Calculations on CoMnS3 [P21/m] with DFT-PBEsol yield a density of states N(E) averaged over approximately EF ± 0.2 eV of 0.460 states/eV per atom, a spin polarisation near the Fermi level of -20.28 % and a largest local spin magnetic moment μ_spin of 2.236 Bohr magnetons. With DFT-PBEsol, we obtain for Fe7Co2 [P-3m1] (biaxial ε∥ = +1%, (0001) plane) a strain perpendicular to the (0001) plane of -0.584 %. Calculations on Sc3Au4 [I4/mmm] with DFT-PBEsol yield a wavenumber of the lowest-lying optical phonon at the Brillouin zone centre (negative if imaginary) of 58.27 1/cm. Calculations on AgSb2Br12 [P-1] (-1.2% biaxial strain in the (001) plane) with rVV10 yield a density of states N(E) averaged over approximately EF ± 0.4 eV of 0.674 states/eV per atom, an energy relative to the unstrained structure of 0.759 meV/atom and a mean in-plane normal stress in the tension-positive convention of -0.280 GPa. With PET-OMat-S (machine-learned potential), we obtain for Ti3Pd5 [P4/mmm] (at 5 GPa) a mean atomic volume of 15 Å³/atom. With SevenNet-0 (machine-learned potential), we obtain for BaTiRuO6 [P-31m] (at 4.5 GPa) a mean atomic volume of 14 Å³/atom. Calculations on C10H6Tl2F4N4 [C2/m] (at 1 GPa) with N12 yield a conduction-band effective mass of 2.15 m₀. Calculations on Ti4CoCu8Al3 [P4/mmm] (biaxial ε∥ = -1.6%, (001) plane) with DFT-PBEsol (remark: doubtful) yield an energy relative to the unstrained structure of 2.152 meV/atom.